Calculated properties

The (112̄0) surface of PdNiIn₂Bi (P3m1) (6.7 Å thin film) was studied in r2SCAN+rVV10 (remark: doubtful: it includes the strain energy of another functional's geometry), where its surface energy equals 0.91 J/m2. Within GGA-PBEsol, the (11-20) surface of Hf4Sb2AsP (P-3m1) (9.5 Å film) is found to have a surface energy of 1.72 J/m2. The (101̄1) surface of Mn₃Fe₂Co₂ (R3̄m) (10.5 Å thin film) was studied in MACE-MPA-0 (machine-learned potential), where its surface energy equals 2.75 J/m2. Within SevenNet-l3i5+D3(BJ) (machine-learned potential), the (010) surface of Ca₄AuAgN₂ (Amm2) (7.0 Å thin film) is found to have a surface energy of 1.15 J/m2. Within DFT-LDA, the (110) surface of Y₃ScAg₂ (P4/mmm) (10.1 Å thin film) (remark: doubtful: it includes the strain energy of another functional's geometry) is found to have a surface energy of 1.23 J/m2. The (110) surface of MgGa₅ (C2/m) (3.7 Å thin film) was studied in GGA-PBEsol, where its surface energy equals 0.81 J/m2. The (112̄0) surface of TiCuAl (P6̄m2) (10.5 Å thin film) was studied in r²SCAN, where its surface energy equals 2.01 J/m2. Within PET-OMat-S (machine-learned potential), the (101̄0) surface of Fe₂PtNi (R3̄m) (6.0 Å thin film) is found to have a surface energy of 2.11 J/m2. Within GGA-PBEsol, the (010) surface of PbCd₃Se₂Te₂ (Amm2) (5.0 Å thin film) is found to have a surface energy of 0.32 J/m2. The (001) surface of wolframite-type FeMoO₄ (7.3 Å thin film) was studied in PET-OMat-S (machine-learned potential), where its surface energy equals 0.68 J/m2. Within r²SCAN, the (110) surface of Al₂SiTe (I4̄2d) (18.9 Å thin film) is found to have a surface energy of 0.74 J/m2. The (100) surface of NbPt₃ (Pmmn) (4.6 Å thin film) was studied in DFT-LDA (remark: doubtful: it includes the strain energy of another functional's geometry), where its surface energy equals 2.27 J/m2. Within MACE-MPA-0 (machine-learned potential), the (101) surface of La₂Y₄Sn₃O₂ (I4/mmm) (13.7 Å thin film) is found to have a surface energy of 0.80 J/m2. Within HSEsol, the (110) surface of Mg₂TaN₃ (C2/c) (5.0 Å thin film) (remark: doubtful: it includes the strain energy of another functional's geometry) is found to have a surface energy of 1.55 J/m2. The (010) surface of Sn₂SiGe₂ (C2/m) (5.7 Å thin film) was studied in GGA-PBEsol, where its surface energy equals 0.61 J/m2. The (001) surface of In2Cu2Sn (C2/c) (8.6 Å film) was studied in HSEsol (remark: doubtful: it includes the strain energy of another functional's geometry), where its surface energy equals 1.03 J/m2. Within r²SCAN, the (100) surface of CaLa₂Ni₂ (Cmmm) (6.2 Å thin film) is found to have a surface energy of 0.86 J/m2. The (100) surface of MgScGa (Pnma) (13.0 Å thin film) was studied in r²SCAN, where its surface energy equals 1.35 J/m2. The (100) surface of RbAg₃Se₂ (C2/m) (15.0 Å thin film) was studied in r²SCAN, where its surface energy equals 0.48 J/m2. The (100) surface of RuRhNi₂ (I4̄m2) (7.2 Å thin film) was studied in HSE (remark: doubtful: it includes the strain energy of another functional's geometry), where its surface energy equals 2.82 J/m2. The (100) surface of CuZrP₂ (P4/nmm) (5.3 Å thin film) was studied in MS-B86bl (remark: doubtful: it includes the strain energy of another functional's geometry), where its surface energy equals 1.36 J/m2. The (110) surface of Ti₅Mn₄Cu (P4/mmm) (4.2 Å thin film) was studied in GGA-PBEsol, where its surface energy equals 2.42 J/m2. The (010) surface of PdNiTe (Pnma) (7.5 Å thin film) was studied in r²SCAN, where its surface energy equals 0.87 J/m2. The (112̄0) surface of AlNbC₂ (R3̄m) (6.2 Å thin film) was studied in PET-OMat-S (machine-learned potential), where its surface energy equals 2.34 J/m2.